Computed values

chalcopyrite ZnSiAs2 (space group I-42d, tetragonal) was studied in r2SCAN with spin-orbit coupling, where its ΔSO (r2SCAN+SOC) equals 0.285 eV, its r²SCAN spin-splitting energy ΔE at the VBM equals 4 meV, its valence-band-edge Rashba constant calculated with r²SCAN equals 0.23 eV Å, its single-axis spin fraction at the valence band edge in r²SCAN equals 50 % and its conduction-band-edge spin splitting calculated with r²SCAN equals 0.000 meV.